Simulation summary

Calculations on a two-dimensional crystal of ordered W₀.₅Mo₀.₅Se₂ (uniaxially strained in-plane by -0.75%, normal to a shortest lattice vector) with GGA-PBEsol yield a lowest optical phonon at the zone centre (negative if imaginary) of 104.1 cm⁻¹.

Calculations on NaCl-type silver(I) fluoride (+2.4% strain along the [001] axis, no transverse cell relaxation) with optB88-vdW (remark: doubtful) yield a lowest optical phonon at the zone centre (negative if imaginary) of 132.5 cm⁻¹.

With EAM (force field), we obtain for Ti₃Mo₃Co₇ [R3m, no. 160] a lowest optical phonon at the zone centre (negative if imaginary) of 83.24 cm⁻¹.

Calculations on α-LiAlO2 [R-3m] (at 12 GPa) with GGA-PBE yield a lowest optical phonon at the zone centre (negative if imaginary) of 306.4 cm⁻¹, a mean electronic relative permittivity of 3.079, a long-wavelength refractive index (mean over directions) of 1.755 and a birefringence (extraordinary less ordinary index) of -0.054. In experiments on LiAlO2 (orthorhombic, Pna21) at ambient pressure, the refractive index is 1.615 (at 589 nm, greatest principal value).

Calculations on β-sodium hexafluoroarsenate (at the lattice parameters of NaPF₆) with GGA-PBEsol (remark: doubtful) yield a lowest optical phonon at the zone centre (negative if imaginary) of -77.25 cm⁻¹.

With GGA-PBEsol, we obtain for LiRuIn2 [Fm-3m] (+1.5% biaxial strain in the (110) plane) a lowest optical phonon at the zone centre (negative if imaginary) of 136.2 cm⁻¹.

Calculations on TaNbC2 [P4/mmm] with GGA-PBE yield a lowest optical phonon at the zone centre (negative if imaginary) of 177.7 cm⁻¹.

Calculations on ScAl₂N₃ [P3m1, no. 156] with GGA-PBEsol yield a lowest optical phonon at the zone centre (negative if imaginary) of 118.1 cm⁻¹, a mean electronic relative permittivity of 5.638, a long-wavelength refractive index (mean over directions) of 2.374 and a birefringence (extraordinary less ordinary index) of -0.057.

With PBE+D3(BJ), we obtain for antimony sulfide (Sb₂S₃) [C2/m, no. 12] a lowest optical phonon at the zone centre (negative if imaginary) of 39.59 cm⁻¹.

With Stillinger-Weber (force field), we obtain for ordered Cd₀.₅Hg₀.₅Te [P3m1, no. 156] (at 2 GPa) a lowest optical phonon at the zone centre (negative if imaginary) of 45.53 cm⁻¹.

Calculations on ZrBeSi [P6₃/mmc, no. 194] with GGA-PBEsol yield a lowest optical phonon at the zone centre (negative if imaginary) of 186.6 cm⁻¹.

With PET-OMAD-S (machine-learned potential), we obtain for TaNbGe₂Si₂ [Cm, no. 8] a lowest optical phonon at the zone centre (negative if imaginary) of 138.5 cm⁻¹.

Calculations on Ga2PAs [C2] (on the lattice of In2PAs) with GGA-PBE yield a lowest optical phonon at the zone centre (negative if imaginary) of 75.12 cm⁻¹.

With PET-OMat-S (machine-learned potential), we obtain for In₂GaAlSb₄ [Cm, no. 8] a lowest optical phonon at the zone centre (negative if imaginary) of 32.13 cm⁻¹.

Calculations on Na₂NiO₂ [Immm, no. 71] with r²SCAN yield a lowest optical phonon at the zone centre (negative if imaginary) of 146.7 cm⁻¹.

Calculations on ordered MgBr₁.₅I₀.₅ [P3m1, no. 156] (uniaxially strained by +3% along [112̄0]) with PBE+D3(BJ) yield a lowest optical phonon at the zone centre (negative if imaginary) of 21.50 cm⁻¹ and a mean electronic relative permittivity of 3.674.

With GGA-PBE, we obtain for ReRu2Si [Fm-3m] a lowest optical phonon at the zone centre (negative if imaginary) of 58.74 cm⁻¹.

Calculations on NbN [I41md] (-2.25% biaxial strain in the (001) plane, other dimensions held) with PET-OMAD-S (machine-learned potential) yield a lowest optical phonon at the zone centre (negative if imaginary) of 225.8 cm⁻¹.

Calculations on B11 TiCu (at 6 GPa) with GGA-PBE yield a lowest optical phonon at the zone centre (negative if imaginary) of 186.0 cm⁻¹.

Calculations on boron nitride (BN) [P6̄m2, no. 187] ((0001) plane strained biaxially by +1%) with r2SCAN+rVV10 yield a lowest optical phonon at the zone centre (negative if imaginary) of 56.40 cm⁻¹.

With LDA, we obtain for B1 lithium fluoride (uniaxially strained by -0.8% along [001]) a lowest optical phonon at the zone centre (negative if imaginary) of 342.1 cm⁻¹, a mean electronic relative permittivity of 2.120, a long-wavelength refractive index (mean over directions) of 1.456 and a birefringence (extraordinary less ordinary index) of -0.002. In the lab, unstrained LiF (Fm-3m) shows an electronic permittivity of 1.92 (square of refractive index) and a refractive index of 1.39 (average index).

With GGA-PBEsol, we obtain for CrFeB4 [P-6m2] a lowest optical phonon at the zone centre (negative if imaginary) of 271.3 cm⁻¹.

With PET-MAD-S 1.6 (machine-learned potential), we obtain for YSc4N5 [I4/m] a lowest optical phonon at the zone centre (negative if imaginary) of 205.5 cm⁻¹.

With GGA-PBE, we obtain for tellurium-I (uniaxially strained by -1.2% along [11̄00]) a lowest optical phonon at the zone centre (negative if imaginary) of 80.06 cm⁻¹.